Relaxed structures from a DFT study of Fe on W's site at the 1/2⟨111⟩ 71° mixed dislocation in W (Im-3m)

They can include metastable forms and reference structures, such as a clean host or a free molecule. Learned potentials proposed many of the starting structures, and made any amorphous part.

The defect in the dipole's cell (FeW608, net moment 2.5 μB), relaxed in PBEsol with the first 420 atoms held:
609
Lattice="37.532 0 -0.4553 1.2473 31.2353 0.4388 0 0 8.1959" pbc="T T T"
W 36.922 8.81 -0.157
W 33.022 10.916 -0.154
W 36.726 13.341 -0.213
W 33.29 2.059 -0.055
W 29.279 4.149 -0.1
W 21.42 4.219 -0.142
W 37.208 4.397 -0.07
W 25.363 6.362 -0.116
W 33.159 6.452 -0.11
W 17.566 6.561 -0.118
W 29.231 8.595 -0.12
W 21.526 8.669 -0.101
W 25.385 10.83 -0.106
W 17.797 11.057 -0.054
W 29.192 13.066 -0.135
W 21.614 13.177 -0.065
W 37.399 0.061 0.01
W 13.908 8.953 -0.039
W 6.756 9.249 0.12
W 10.371 11.446 0.058
W 6.653 13.708 0.131
W 2.994 11.273 0.212
W 3.523 6.744 0.343
W 3.838 2.419 0.469
W 7.911 0.322 0.568
W 7.907 4.784 0.565
W 15.943 0.062 0.672
W 11.978 2.424 0.666
W 35.546 11.012 0.735
W 35.432 15.554 0.689
W 24.043 4.155 0.781
W 31.907 4.207 0.823
W 16.131 4.413 0.751
W 27.957 6.356 0.797
W 20.171 6.474 0.792
W 35.771 6.537 0.798
W 12.288 6.76 0.789
W 24.091 8.611 0.802
W 31.803 8.641 0.783
W 16.423 8.842 0.838
W 27.934 10.818 0.79
W 20.313 10.959 0.836
W 24.13 13.098 0.822
W 31.718 13.124 0.751
W 35.968 2.169 0.872
W 12.826 11.303 0.92
W 16.62 13.393 0.892
W 16.709 17.959 0.935
W 9.076 9.259 1.008
W 9.16 13.718 0.997
W 12.926 15.843 0.955
W 9.161 18.182 1.005
W 5.337 20.39 1.029
W 12.977 20.359 0.983
W 1.452 22.523 1.033
W 9.16 22.655 1.008
W 13.052 24.835 1.013
W 5.264 24.85 1.003
W 1.271 26.945 0.972
W 9.16 27.111 1.008
W 5.193 29.272 0.968
W 13.122 29.267 1.047
W 5.451 11.428 1.072
W 1.678 13.475 1.123
W 5.385 15.907 1.051
W 1.591 18.018 1.079
W 1.912 8.925 1.174
W 2.36 4.516 1.311
W 6.277 6.861 1.318
W 2.561 0.18 1.399
W 6.558 2.53 1.437
W 37.383 29.07 1.386
W 10.575 0.283 1.526
W 37.806 20.226 1.523
W 37.581 24.701 1.46
W 14.682 2.297 1.61
W 10.719 4.663 1.593
W 34.229 13.221 1.635
W 37.92 15.684 1.569
W 26.66 4.128 1.707
W 18.784 4.309 1.671
W 34.549 4.293 1.742
W 22.768 6.404 1.702
W 30.556 6.389 1.712
W 14.949 6.658 1.708
W 26.66 8.584 1.707
W 18.968 8.748 1.732
W 34.368 8.715 1.682
W 30.483 10.849 1.685
W 22.843 10.88 1.731
W 26.659 13.057 1.709
W 11.452 9.096 1.848
W 15.3 11.17 1.795
W 19.111 13.28 1.779
W 15.421 15.735 1.838
W 7.911 11.514 1.931
W 11.654 13.638 1.864
W 7.902 15.95 1.929
W 11.69 18.141 1.892
W 15.507 20.279 1.878
W 7.886 20.421 1.924
W 4.017 22.598 1.932
W 11.729 22.629 1.912
W 7.863 24.883 1.917
W 3.912 27.032 1.891
W 11.777 27.084 1.933
W 7.839 29.327 1.903
W 4.376 9.074 2.019
W 4.16 13.613 1.998
W 4.102 18.114 1.963
W 15.78 29.173 1.978
W 0.517 11.131 2.072
W 0.861 6.637 2.158
W 35.952 31.177 2.249
W 5.245 0.282 2.342
W 1.129 2.289 2.257
W 5.096 4.655 2.27
W 9.261 2.533 2.429
W 13.256 0.18 2.469
W 17.369 2.176 2.541
W 9.531 6.867 2.54
W 36.726 13.341 2.519
W 32.94 15.429 2.542
W 36.627 17.897 2.471
W 29.279 4.149 2.632
W 21.42 4.219 2.59
W 13.451 4.529 2.555
W 25.363 6.362 2.616
W 33.159 6.452 2.622
W 17.566 6.561 2.614
W 29.231 8.595 2.612
W 21.526 8.669 2.631
W 36.922 8.81 2.575
W 25.385 10.83 2.626
W 33.022 10.916 2.578
W 29.192 13.066 2.597
W 37.399 0.061 2.742
W 33.29 2.059 2.677
W 37.208 4.397 2.662
W 13.908 8.953 2.693
W 17.797 11.057 2.678
W 21.614 13.177 2.667
W 14.137 13.515 2.74
W 17.91 15.619 2.723
W 10.371 11.446 2.79
W 10.42 15.925 2.807
W 14.206 18.062 2.78
W 6.628 18.173 2.849
W 10.435 20.409 2.82
W 6.588 22.644 2.835
W 14.294 22.57 2.815
W 2.66 24.786 2.824
W 10.456 24.877 2.831
W 6.541 27.09 2.815
W 2.529 29.18 2.769
W 10.478 29.326 2.844
W 6.756 9.249 2.852
W 2.994 11.273 2.944
W 6.653 13.708 2.863
W 2.88 15.809 2.904
W 2.798 20.323 2.869
W 14.401 27.02 2.856
W 3.523 6.744 3.075
W 3.838 2.419 3.201
W 7.911 0.322 3.3
W 7.907 4.784 3.297
W 15.943 0.062 3.404
W 11.978 2.424 3.398
W 35.432 15.554 3.421
W 24.043 4.155 3.513
W 16.131 4.413 3.483
W 27.957 6.356 3.529
W 20.171 6.474 3.524
W 35.771 6.537 3.53
W 12.288 6.76 3.521
W 24.091 8.611 3.534
W 31.803 8.641 3.515
W 27.934 10.818 3.522
W 35.546 11.012 3.467
W 31.718 13.124 3.483
W 35.968 2.169 3.604
W 31.907 4.207 3.555
W 16.423 8.842 3.57
W 20.313 10.959 3.568
W 24.13 13.098 3.554
W 16.62 13.393 3.624
W 9.076 9.259 3.741
W 12.826 11.303 3.652
W 9.16 13.718 3.729
W 12.926 15.843 3.687
W 16.709 17.959 3.667
W 9.161 18.182 3.737
W 12.977 20.359 3.715
W 9.16 22.655 3.74
W 13.052 24.835 3.745
W 5.264 24.85 3.735
W 1.271 26.945 3.704
W 9.16 27.111 3.74
W 5.193 29.272 3.7
W 5.451 11.428 3.804
W 5.385 15.907 3.783
W 1.591 18.018 3.811
W 5.337 20.39 3.761
W 1.452 22.523 3.765
W 13.122 29.267 3.779
W 1.912 8.925 3.906
W 1.678 13.475 3.855
W 2.36 4.516 4.043
W 6.277 6.861 4.05
W 2.561 0.18 4.131
W 37.383 29.07 4.118
W 6.558 2.53 4.169
W 37.581 24.701 4.192
W 10.576 0.283 4.258
W 14.682 2.297 4.342
W 10.719 4.663 4.325
W 37.92 15.684 4.301
W 37.806 20.226 4.255
W 26.66 4.128 4.439
W 18.784 4.309 4.403
W 22.768 6.404 4.434
W 30.556 6.389 4.444
W 14.949 6.658 4.44
W 26.66 8.584 4.439
W 34.368 8.715 4.414
W 30.483 10.849 4.417
W 26.659 13.057 4.441
W 34.229 13.221 4.367
W 34.549 4.293 4.474
W 18.968 8.748 4.464
W 22.843 10.88 4.463
W 15.3 11.17 4.526
W 19.111 13.28 4.511
W 11.452 9.096 4.58
W 11.655 13.638 4.596
W 15.421 15.735 4.57
W 11.69 18.141 4.624
W 15.507 20.279 4.61
W 11.729 22.629 4.644
W 7.863 24.883 4.649
W 3.912 27.032 4.623
W 7.839 29.327 4.635
W 7.911 11.514 4.663
W 4.16 13.613 4.73
W 7.902 15.95 4.661
W 4.102 18.114 4.695
W 7.886 20.421 4.656
W 4.017 22.598 4.664
W 11.777 27.084 4.665
W 15.78 29.173 4.71
W 4.376 9.074 4.751
W 0.517 11.131 4.804
W 0.861 6.637 4.89
W 1.129 2.289 4.989
W 5.096 4.655 5.002
W 35.952 31.177 4.981
W 5.245 0.282 5.074
W 13.256 0.18 5.201
W 9.261 2.533 5.161
W 36.627 17.897 5.203
W 17.369 2.176 5.273
W 21.42 4.219 5.322
W 13.451 4.529 5.287
W 25.363 6.362 5.348
W 17.566 6.561 5.346
W 9.53 6.866 5.272
W 29.231 8.595 5.344
W 36.922 8.81 5.307
W 33.022 10.916 5.31
W 29.192 13.066 5.329
W 36.726 13.341 5.251
W 32.94 15.429 5.274
W 33.29 2.059 5.409
W 29.279 4.149 5.364
W 37.207 4.397 5.394
W 33.159 6.452 5.354
W 21.526 8.669 5.363
W 13.908 8.953 5.425
W 25.385 10.83 5.358
W 17.797 11.057 5.41
W 21.614 13.177 5.399
W 37.399 0.061 5.474
W 10.371 11.446 5.522
W 14.137 13.515 5.472
W 17.91 15.619 5.455
W 10.42 15.925 5.539
W 14.206 18.062 5.511
W 14.294 22.57 5.547
W 6.541 27.09 5.547
W 2.529 29.18 5.501
W 6.756 9.249 5.584
W 6.653 13.708 5.595
W 2.88 15.809 5.636
W 6.628 18.173 5.581
W 2.798 20.323 5.601
W 10.435 20.409 5.552
W 6.588 22.644 5.567
W 2.66 24.786 5.556
W 10.456 24.877 5.563
W 14.401 27.02 5.588
W 10.478 29.326 5.576
W 2.994 11.273 5.676
W 3.523 6.744 5.807
W 3.838 2.419 5.933
W 7.911 0.322 6.032
W 7.907 4.784 6.029
W 15.943 0.062 6.136
W 11.978 2.424 6.13
W 24.043 4.155 6.245
W 16.131 4.413 6.215
W 31.803 8.641 6.246
W 35.546 11.012 6.199
W 31.718 13.124 6.215
W 35.432 15.554 6.153
W 35.968 2.169 6.336
W 31.907 4.207 6.287
W 27.957 6.356 6.261
W 20.171 6.474 6.256
W 35.771 6.537 6.262
W 12.288 6.76 6.253
W 24.091 8.611 6.266
W 16.423 8.842 6.302
W 27.934 10.818 6.254
W 20.313 10.959 6.3
W 24.13 13.098 6.286
W 12.826 11.303 6.384
W 16.62 13.393 6.356
W 12.926 15.843 6.419
W 16.709 17.959 6.399
W 12.977 20.359 6.447
W 1.271 26.945 6.436
W 5.193 29.272 6.432
W 9.076 9.26 6.472
W 5.451 11.428 6.536
W 9.16 13.718 6.46
W 5.385 15.907 6.515
W 1.591 18.018 6.543
W 9.161 18.182 6.469
W 5.337 20.39 6.493
W 1.452 22.523 6.497
W 9.16 22.655 6.472
W 13.052 24.835 6.477
W 5.264 24.85 6.467
W 9.16 27.111 6.472
W 13.122 29.267 6.511
W 1.912 8.925 6.638
W 1.678 13.475 6.587
W 2.36 4.516 6.775
W 6.277 6.861 6.782
W 2.561 0.18 6.863
W 6.558 2.53 6.901
W 37.581 24.701 6.924
W 37.383 29.07 6.85
W 10.575 0.283 6.99
W 37.92 15.684 7.033
W 37.806 20.226 6.987
W 14.682 2.297 7.074
W 18.784 4.309 7.135
W 10.719 4.663 7.057
W 34.368 8.715 7.146
W 30.483 10.849 7.149
W 34.229 13.221 7.099
W 26.66 4.128 7.171
W 34.549 4.293 7.206
W 22.768 6.404 7.166
W 30.556 6.389 7.176
W 14.949 6.658 7.172
W 26.66 8.584 7.171
W 18.968 8.748 7.196
W 22.843 10.88 7.195
W 26.659 13.057 7.173
W 19.111 13.28 7.243
W 11.452 9.096 7.312
W 15.3 11.17 7.259
W 11.654 13.638 7.328
W 15.421 15.735 7.302
W 15.507 20.279 7.342
W 7.911 11.514 7.395
W 7.902 15.95 7.393
W 4.102 18.114 7.427
W 11.69 18.141 7.356
W 7.886 20.421 7.388
W 4.017 22.598 7.396
W 11.729 22.629 7.376
W 7.863 24.883 7.381
W 3.912 27.032 7.355
W 11.777 27.084 7.397
W 15.78 29.173 7.442
W 7.839 29.327 7.367
W 4.376 9.074 7.483
W 0.517 11.131 7.536
W 4.16 13.613 7.462
W 0.861 6.637 7.622
W 1.129 2.289 7.721
W 5.096 4.655 7.734
W 35.952 31.177 7.713
W 5.245 0.282 7.806
W 13.256 0.18 7.933
W 9.261 2.532 7.893
W 36.627 17.897 7.935
W 17.369 2.176 8.005
W 13.451 4.529 8.019
W 9.531 6.866 8.004
W 32.94 15.429 8.006
W 14.137 13.515 8.204
W 17.91 15.619 8.187
W 14.206 18.062 8.244
W 2.529 29.18 8.234
W 10.42 15.925 8.271
W 6.628 18.173 8.313
W 2.798 20.323 8.333
W 10.435 20.409 8.284
W 6.588 22.644 8.299
W 14.294 22.57 8.279
W 2.66 24.786 8.288
W 10.456 24.877 8.295
W 14.401 27.02 8.32
W 6.541 27.09 8.279
W 10.478 29.326 8.308
W 2.88 15.809 8.368
W 25.342 1.909 -0.127
Fe 26.189 24.38 0.199
W 22.374 26.7 0.163
W 22.568 31.053 0.249
W 26.563 28.685 0.299
W 30.729 26.583 0.45
W 30.573 30.954 0.376
W 34.691 28.951 0.458
W 35.303 20.107 0.641
W 34.961 24.602 0.556
W 20.042 2.063 0.737
W 31.658 17.628 0.713
W 31.443 22.167 0.686
W 27.979 1.91 0.814
W 27.918 15.293 0.783
W 24.169 17.608 0.844
W 27.901 19.749 0.776
W 24.365 22.153 0.846
W 20.401 15.504 0.875
W 20.519 20.067 0.916
W 16.851 22.491 0.981
W 20.87 24.577 1.006
W 17.037 26.93 1.043
W 25.112 26.555 1.143
W 21.143 28.937 1.108
W 25.248 30.947 1.194
W 29.264 28.702 1.288
W 33.258 31.059 1.317
W 29.559 24.372 1.402
W 33.462 26.723 1.405
W 33.907 22.313 1.536
W 34.141 17.763 1.59
W 30.367 19.813 1.637
W 22.7 1.968 1.67
W 30.626 1.966 1.748
W 30.434 15.334 1.661
W 26.661 17.533 1.711
W 26.746 22.049 1.674
W 22.896 15.398 1.757
W 19.201 17.845 1.82
W 22.994 19.937 1.787
W 19.395 22.395 1.873
W 23.531 24.474 1.924
W 15.649 24.765 1.922
W 19.691 26.824 1.964
W 19.88 31.175 2.044
W 23.848 28.805 2.056
W 27.921 26.451 2.16
W 31.983 28.821 2.25
W 27.91 30.91 2.153
W 36.146 26.842 2.33
W 36.431 22.428 2.415
W 32.302 24.494 2.37
W 32.824 19.966 2.498
W 25.342 1.909 2.605
W 25.402 15.318 2.636
W 29.164 17.538 2.578
W 25.45 19.812 2.641
W 29.06 21.998 2.58
W 21.685 17.723 2.702
W 21.907 22.282 2.747
W 18.022 20.181 2.766
W 18.254 24.678 2.831
W 26.281 24.385 2.892
W 22.373 26.702 2.897
W 18.453 29.062 2.906
W 26.564 28.697 3.032
W 22.569 31.051 2.981
W 30.574 30.955 3.109
W 30.733 26.583 3.183
W 34.691 28.95 3.19
W 34.961 24.602 3.288
W 31.659 17.628 3.446
W 35.303 20.107 3.373
W 31.441 22.167 3.419
W 27.979 1.909 3.546
W 20.042 2.063 3.469
W 27.918 15.294 3.515
W 27.904 19.743 3.504
W 20.401 15.504 3.607
W 24.169 17.608 3.577
W 20.519 20.067 3.648
W 24.363 22.147 3.579
W 16.851 22.491 3.713
W 20.871 24.578 3.737
W 17.037 26.93 3.776
W 21.143 28.938 3.841
W 25.106 26.563 3.872
W 25.247 30.949 3.926
W 29.263 28.7 4.021
W 33.258 31.059 4.05
W 29.563 24.376 4.131
W 33.462 26.722 4.137
W 34.141 17.763 4.321
W 33.908 22.313 4.268
W 22.7 1.968 4.402
W 30.434 15.334 4.393
W 26.661 17.531 4.443
W 30.366 19.816 4.368
W 26.735 21.993 4.417
W 30.625 1.966 4.481
W 22.896 15.397 4.488
W 22.993 19.934 4.517
W 19.201 17.845 4.552
W 19.393 22.395 4.605
W 23.529 24.474 4.663
W 15.65 24.765 4.655
W 19.69 26.824 4.696
W 23.851 28.8 4.793
W 19.88 31.174 4.776
W 27.921 26.441 4.906
W 27.91 30.909 4.887
W 31.982 28.821 4.983
W 36.431 22.428 5.147
W 32.303 24.494 5.105
W 36.146 26.842 5.062
W 32.824 19.966 5.231
W 25.342 1.909 5.338
W 29.163 17.541 5.31
W 29.057 22 5.317
W 25.402 15.318 5.368
W 21.685 17.723 5.434
W 25.451 19.809 5.382
W 18.023 20.181 5.499
W 21.904 22.281 5.477
W 18.253 24.677 5.563
W 22.374 26.702 5.631
W 18.453 29.062 5.638
W 26.302 24.361 5.653
W 22.568 31.053 5.713
W 26.561 28.696 5.761
W 30.573 30.954 5.841
W 30.731 26.58 5.915
W 34.691 28.95 5.922
W 34.962 24.602 6.019
W 35.303 20.107 6.105
W 31.445 22.165 6.147
W 20.042 2.063 6.202
W 27.918 15.294 6.247
W 31.659 17.628 6.177
W 27.903 19.743 6.241
W 27.979 1.909 6.278
W 20.4 15.504 6.338
W 24.168 17.607 6.309
W 24.353 22.134 6.308
W 20.519 20.065 6.379
W 16.851 22.49 6.445
W 20.869 24.578 6.47
W 17.036 26.93 6.507
W 25.124 26.542 6.621
W 21.143 28.937 6.572
W 25.248 30.947 6.659
W 29.257 28.694 6.755
W 33.259 31.06 6.782
W 29.565 24.369 6.869
W 33.463 26.723 6.869
W 33.909 22.313 7.001
W 22.7 1.968 7.133
W 30.434 15.335 7.125
W 34.142 17.763 7.054
W 30.365 19.815 7.099
W 30.625 1.966 7.213
W 22.896 15.397 7.22
W 26.66 17.532 7.177
W 26.723 22.068 7.169
W 19.201 17.845 7.284
W 22.992 19.934 7.252
W 19.394 22.394 7.337
W 23.532 24.468 7.389
W 15.65 24.765 7.386
W 19.692 26.824 7.429
W 23.849 28.803 7.522
W 19.88 31.175 7.508
W 27.912 26.423 7.637
W 27.908 30.907 7.618
W 31.982 28.819 7.714
W 32.306 24.493 7.835
W 36.145 26.842 7.794
W 36.431 22.428 7.879
W 29.164 17.538 8.043
W 32.824 19.967 7.962
W 29.065 21.98 8.04
W 25.402 15.318 8.1
W 25.453 19.818 8.108
W 21.685 17.723 8.166
W 18.023 20.181 8.231
W 21.905 22.281 8.21
W 18.253 24.678 8.295
W 18.453 29.062 8.37
